| compound | symmetry | functional | average partial charge on barium by Bader partitioning [e] | average partial charge on iridium by Bader partitioning [e] | average partial charge on oxygen by Bader partitioning [e] |
|---|---|---|---|---|---|
| Ba7Ir6O19 | C2/m | r²SCAN | 1.62 | 1.64 | -1.11 |